With rev-vdW-DF2, we obtain for the band of the bend of SiH bonded to three Si (2 modes per cell) at the reacting site after the step SiH4(g) → SiH3* + H* (at neighbouring atoms of two dimers in one row (bare Si and bare Ge)) on clean Si(001)-2×1 (2.4 nm² cell) (remark: the product may have lower forms) an intensity-weighted average harmonic wavenumber of 597 1/cm. Calculations on the band of the skeletal bend at N bonded to two C and Hf (mixed with the skeletal bend at Hf bonded to five N; the lower in wavenumber of 2 such; one mode per cell) at the reacting site after the step N-H* + Hf(NEtMe)4 → N-Hf(NEtMe)3* + HNEtMe on α-cristobalite SiO2(101) with 4.9 NH2 per nm² (1.6 nm² cell) with r2SCAN+rVV10 (remark: such values missed their lab check in r2SCAN+rVV10; one of several forms of this termination; the product may have lower forms; less sure, as it couples to atoms that were held) yield an ω_harm of 345 1/cm and a ν̃_harm with H replaced by ²H of 303 1/cm. Calculations on the band of the torsion of NH2 bonded to Mo (one mode per cell) at the reacting site after the step N-MoCl4* + NH3 → N-MoCl3(NH2)* + HCl (earlier: MoCl5 binds at N-H and loses Cl as HCl; one surface proton had also moved) on (0001) surface of β-Si3N4 bearing 6.0 NH2 and 6.0 NH per square nanometer (A_cell = 1.5 nm²) with DFT (PBEsol) (remark: such values missed their lab check in r2SCAN+rVV10; the product may have lower forms; less sure, as it couples to atoms that were held) yield an ω_harm of 522 1/cm. Calculations on a gain peak (mostly the umbrella of CH3 bonded to O) in the infrared difference spectrum (after less before, reacting groups only, field normal to the surface, 20 cm-1 line width) of the step O-H* + Hf(OMe)4 → O-Hf(OMe)3* + MeOH on hydroxylated monoclinic HfO2(-111) with terminal and bridging OH densities of 2.3 and 2.3 nm⁻² respectively (A_cell = 1.3 nm²) with r2SCAN+rVV10 (remark: such values missed their lab check in r2SCAN+rVV10; the product may have lower forms) yield an ω_harm of 1476 1/cm.